Computed values

With PBEsol, we obtain for orthorhombic Cs2AuAs in Cmcm (+0.75% biaxial strain parallel to (001)) (remark: doubtful) a static dielectric constant ε0 of 14.1. With SevenNet-0 (machine-learned potential), we obtain for rhombohedral AgInGe2O6 in R3 a formation energy of -1.24 eV/atom. With r2SCAN, we obtain for diamond (carbon) (uniaxial [111] strain of +1.2%) (remark: without LO-TO splitting) a highest optical phonon frequency at Γ of 1321 cm⁻¹. Measurements on unstrained C (diamond, Fd-3m) find a highest zone-centre phonon of 1332 cm⁻¹ (single crystal, T2g, Raman). With r2SCAN+D3(BJ)-ATM, we obtain for trigonal RbScSbH in P3m1 an average volume per atom of 30.6 Å³ per atom. Calculations on hexagonal CrGa2 in P6/mmm with PBEsol yield a c33 of 200.1 GPa, a c44 of 23.27 GPa and a maximum local spin moment of 2.823 μB. With PBEsol, we obtain for monoclinic Al4B2N4AsP in Cm (remark: doubtful) a static dielectric constant ε0 of 11.6. With r2SCAN, we obtain for monoclinic Sr3Ca3GeO8 in C2/m a static dielectric constant ε0 of 15.8. Calculations on tetragonal BaZrN2 in I-42d with PBEsol (remark: without LO-TO splitting) yield a highest optical phonon frequency at Γ of 774 cm⁻¹.